Calculated properties

Pd3Ni3AgAu2In6 (R3, no. 146) / PET-OMat-S (machine-learned potential) / isotropic shear modulus μ (Hill approximation): 28.80 GPa / VRH Young's modulus: 78.83 GPa / Γ-point frequency of the computational cell's topmost phonon branch: 226.7 cm⁻¹ / formation energy referenced to the P3m1 phases of PdNiAuIn2 and PdNiAgIn2: 0.923 meV per atom / Poisson's ratio (Voigt–Reuss–Hill average): 0.369 / longitudinal sound velocity v_l (polycrystalline): 3.719 km s⁻¹
Mn2FeCo (I-4m2, no. 119) / MEAM (force field) / isotropic shear modulus μ (Hill approximation): 52.96 GPa / VRH Young's modulus: 143.8 GPa / c11: 207.2 GPa / c12: 146.5 GPa / c13: 147.1 GPa / c33: 217.5 GPa
Ag2GaBO4 (I-4, no. 82) / MACE-MPA-0 (machine-learned potential) / isotropic shear modulus μ (Hill approximation): 31.49 GPa / VRH Young's modulus: 87.15 GPa / c11: 179.8 GPa / c12: 108.2 GPa / c13: 106.0 GPa / c33: 139.1 GPa
MgZr2As2 (P4/mbm) / PET-OMAD-S (machine-learned potential) / isotropic shear modulus μ (Hill approximation): 68.53 GPa / VRH Young's modulus: 168.5 GPa / c11: 160.7 GPa / c12: 69.22 GPa / c13: 67.89 GPa / c33: 210.3 GPa